Simulation summary

Formula & Symmetry & Functional & Result \\
\hline
K$_3$PaNb$_2$O$_9$ & P$\bar{3}$m1 & r2SCAN & electron effective mass m* 1.00 mₑ \\
RhPtCuSn & F$\bar{4}$3m & r2SCAN & volume 15.1 Å³ per atom \\
CsAuO & I4/mmm & r2SCAN+rVV10 shifted to the HSE06 gap & refractive index at 589 nm (E ⊥ c) 2.17; c-axis refractive index at 589 nm 1.97 \\
K$_3$Y$_2$RhO$_6$ & C2/m & r2SCAN & m$_e$* (DOS) 8.8 mₑ; effective density of states in the conduction band at 300 K 6.5e+20 cm⁻³; splitting between the lowest and second-lowest conduction bands 0.00 eV; hole effective mass m$_h$* 9.4 mₑ; hole DOS effective mass 13 mₑ; 300 K effective density of valence-band states N$_V$ 1.2e+21 cm⁻³ \\
La$_2$Rh$_3$ZnSb$_4$ & P$\bar{4}$m2 & r2SCAN & unscreened Drude plasma energy 3.93 eV; lowest bare plasma energy over all polarisations 2.56 eV; lowest bulk plasmon energy 14.85 eV; percentage of solar radiation absorbed by an opaque slab 48 %; daylight transmission at 10 nm thickness 31 %; width of the hyperbolic frequency range 0.00 eV \\
LaBiSb & Cmce & r2SCAN+rVV10 & average interband ε₂ between 800 and 2500 nm 18 \\
CaSnS2 & P21/c & r2SCAN & valence-band separation E$_{v1}$ − E$_{v2}$ 0.27 eV \\
SrLaBi$_2$S$_6$ & P2$_1$/c & r2SCAN+rVV10 & valence-band separation E$_{v1}$ − E$_{v2}$ 0.00 eV \\